Computed values

When In4CuNi23Ta2Te4 [Amm2] is calculated with r2SCAN, the Wulff-averaged surface energy is 0.62 J/m2, the percentage area of the main crystallographic form in the equilibrium habit is 73 %, the flatness of the minimum-surface-energy crystal shape is 5.82, the elongation of the equilibrium morphology is 1.02, the sphericity of the equilibrium crystal shape is 0.58 and the 5 nm particle formation energy is -0.056 eV per atom.

We ran r2SCAN+rVV10 on NaGaTe2 [I-42d] and found that its Wulff-averaged surface energy is 0.37 J/m2, its percentage area of the main crystallographic form in the equilibrium habit is 51 %, its flatness of the minimum-surface-energy crystal shape is 1, its elongation of the equilibrium morphology is 1.05, its sphericity of the equilibrium crystal shape is 0.94 and its 5 nm particle formation energy is -0.590 eV per atom.

When Ta6Ba4O13 [I4/mmm] is calculated with r2SCAN, the Wulff-averaged surface energy is 0.76 J/m2, the percentage area of the main crystallographic form in the equilibrium habit is 61 %, the flatness of the minimum-surface-energy crystal shape is 3.07, the elongation of the equilibrium morphology is 1, the sphericity of the equilibrium crystal shape is 0.72 and the 5 nm particle formation energy is -2.785 eV per atom.

We ran r2SCAN on calcium pernitride (CaN2) [I4/mmm] and found that its Wulff-averaged surface energy is 0.52 J/m2, its percentage area of the main crystallographic form in the equilibrium habit is 74 %, its flatness of the minimum-surface-energy crystal shape is 1, its elongation of the equilibrium morphology is 1.42 and its 5 nm particle formation energy is -0.584 eV per atom.

When La7C54 [P-31m] is calculated with r2SCAN+rVV10, the Wulff-averaged surface energy is 1.13 J/m2, the percentage area of the main crystallographic form in the equilibrium habit is 64 %, the flatness of the minimum-surface-energy crystal shape is 3.78, the elongation of the equilibrium morphology is 1, the sphericity of the equilibrium crystal shape is 0.68 and the 5 nm particle formation energy is 0.029 eV per atom.

When SbSe2 [C2/m] is calculated with r2SCAN+rVV10, the Wulff-averaged surface energy is 0.31 J/m2, the percentage area of the main crystallographic form in the equilibrium habit is 37 %, the flatness of the minimum-surface-energy crystal shape is 1.47, the elongation of the equilibrium morphology is 1.38, the sphericity of the equilibrium crystal shape is 0.86 and the 5 nm particle formation energy is -0.169 eV per atom.

We ran r2SCAN+rVV10 on PbCa2F6 [P-6] and found that its Wulff-averaged surface energy is 0.71 J/m2, its percentage area of the main crystallographic form in the equilibrium habit is 44 %, its flatness of the minimum-surface-energy crystal shape is 1, its elongation of the equilibrium morphology is 1.04, its sphericity of the equilibrium crystal shape is 0.95 and its 5 nm particle formation energy is -3.623 eV per atom.

We ran PBEsol on Nb3Bi2BaCsO12 [R32] (remark: with most of the surface rearranged) and found that its Wulff-averaged surface energy is 0.29 J/m2, its percentage area of the main crystallographic form in the equilibrium habit is 49 %, its flatness of the minimum-surface-energy crystal shape is 3.08, its elongation of the equilibrium morphology is 1, its sphericity of the equilibrium crystal shape is 0.76 and its 5 nm particle formation energy is -2.266 eV per atom.

When NiCsGe2Te6 [P312] is calculated with r2SCAN+rVV10, the Wulff-averaged surface energy is 0.25 J/m2, the percentage area of the main crystallographic form in the equilibrium habit is 39 %, the flatness of the minimum-surface-energy crystal shape is 1.25, the elongation of the equilibrium morphology is 1, the sphericity of the equilibrium crystal shape is 0.92 and the 5 nm particle formation energy is -0.170 eV per atom.

When Ba4MnO6 [I4/mmm] is calculated with r2SCAN, the Wulff-averaged surface energy is 0.50 J/m2, the percentage area of the main crystallographic form in the equilibrium habit is 53 %, the flatness of the minimum-surface-energy crystal shape is 1.6, the elongation of the equilibrium morphology is 1 and the 5 nm particle formation energy is -2.614 eV per atom.

When ZnHgGe2P4 [I-4] is calculated with r2SCAN+rVV10, the Wulff-averaged surface energy is 0.91 J/m2, the percentage area of the main crystallographic form in the equilibrium habit is 29 %, the flatness of the minimum-surface-energy crystal shape is 1, the elongation of the equilibrium morphology is 1.07, the sphericity of the equilibrium crystal shape is 0.96 and the 5 nm particle formation energy is 0.015 eV per atom.

We ran r2SCAN on GeTa2O6 [P-1] and found that its Wulff-averaged surface energy is 0.62 J/m2, its percentage area of the main crystallographic form in the equilibrium habit is 52 %, its flatness of the minimum-surface-energy crystal shape is 2.12, its elongation of the equilibrium morphology is 1.04, its sphericity of the equilibrium crystal shape is 0.80 and its 5 nm particle formation energy is -2.611 eV per atom.

We ran r2SCAN on KLi2Pt6Al12 [R-3m] and found that its Wulff-averaged surface energy is 0.36 J/m2, its percentage area of the main crystallographic form in the equilibrium habit is 80 %, its flatness of the minimum-surface-energy crystal shape is 7.28, its elongation of the equilibrium morphology is 1, its sphericity of the equilibrium crystal shape is 0.51 and its 5 nm particle formation energy is -0.795 eV per atom.

We ran r2SCAN on plumbic oxide (PbO2) [Pbca] and found that its Wulff-averaged surface energy is 0.83 J/m2, its flatness of the minimum-surface-energy crystal shape is 1.04, its elongation of the equilibrium morphology is 1.12 and its 5 nm particle formation energy is -0.840 eV per atom.

When GaTaO4 [C2/m] is calculated with r2SCAN, the Wulff-averaged surface energy is 0.90 J/m2, the percentage area of the main crystallographic form in the equilibrium habit is 34 %, the flatness of the minimum-surface-energy crystal shape is 1.18, the elongation of the equilibrium morphology is 1.04, the sphericity of the equilibrium crystal shape is 0.85 and the 5 nm particle formation energy is -2.578 eV per atom.

When Hg2Mo3Br8 [P-1] is calculated with r2SCAN+rVV10, the Wulff-averaged surface energy is 0.14 J/m2, the percentage area of the main crystallographic form in the equilibrium habit is 34 %, the flatness of the minimum-surface-energy crystal shape is 1.3, the elongation of the equilibrium morphology is 1.19, the sphericity of the equilibrium crystal shape is 0.86 and the 5 nm particle formation energy is -0.612 eV per atom.

When Ca3Cu2O4Cl2 [I4/mmm] is calculated with r2SCAN+rVV10, the Wulff-averaged surface energy is 0.52 J/m2, the percentage area of the main crystallographic form in the equilibrium habit is 68 %, the flatness of the minimum-surface-energy crystal shape is 4.2, the elongation of the equilibrium morphology is 1, the sphericity of the equilibrium crystal shape is 0.66 and the 5 nm particle formation energy is -2.206 eV per atom.

We ran r2SCAN+rVV10 on NaLi2Ti4Nb4Ga9 [P4/nmm] and found that its Wulff-averaged surface energy is 0.54 J/m2, its percentage area of the main crystallographic form in the equilibrium habit is 76 %, its flatness of the minimum-surface-energy crystal shape is 6.1, its elongation of the equilibrium morphology is 1, its sphericity of the equilibrium crystal shape is 0.56 and its 5 nm particle formation energy is -0.251 eV per atom.

We ran r2SCAN on LiMn3Sb2 [P4/nmm] and found that its Wulff-averaged surface energy is 0.46 J/m2, its percentage area of the main crystallographic form in the equilibrium habit is 51 %, its flatness of the minimum-surface-energy crystal shape is 2.09, its elongation of the equilibrium morphology is 1, its sphericity of the equilibrium crystal shape is 0.76 and its 5 nm particle formation energy is -0.212 eV per atom.

When Sn2Cu4Cs [R-3m] is calculated with r2SCAN+rVV10, the Wulff-averaged surface energy is 0.63 J/m2, the percentage area of the main crystallographic form in the equilibrium habit is 44 %, the flatness of the minimum-surface-energy crystal shape is 1.77, the elongation of the equilibrium morphology is 1, the sphericity of the equilibrium crystal shape is 0.87 and the 5 nm particle formation energy is 0.065 eV per atom.

When Sc8C4S2IBr [Pmm2] is calculated with r2SCAN, the Wulff-averaged surface energy is 0.35 J/m2, the percentage area of the main crystallographic form in the equilibrium habit is 80 %, the flatness of the minimum-surface-energy crystal shape is 7.59, the elongation of the equilibrium morphology is 1.02, the sphericity of the equilibrium crystal shape is 0.51 and the 5 nm particle formation energy is -1.210 eV per atom.

We ran r2SCAN on Hg3Fe8Mn2 [P-4m2] and found that its Wulff-averaged surface energy is 0.77 J/m2, its percentage area of the main crystallographic form in the equilibrium habit is 63 % and its elongation of the equilibrium morphology is 1.

When GaHf4C3 [R-3m] is calculated with r2SCAN, the Wulff-averaged surface energy is 1.87 J/m2, the flatness of the minimum-surface-energy crystal shape is 1.02, the elongation of the equilibrium morphology is 1, the sphericity of the equilibrium crystal shape is 0.84 and the 5 nm particle formation energy is -0.739 eV per atom.

We ran r2SCAN on Hg3Cs2C22 [Cmmm] (remark: with most of the surface rearranged) and found that its Wulff-averaged surface energy is 0.32 J/m2, its percentage area of the main crystallographic form in the equilibrium habit is 85 %, its flatness of the minimum-surface-energy crystal shape is 15.40, its elongation of the equilibrium morphology is 1.04 and its sphericity of the equilibrium crystal shape is 0.35.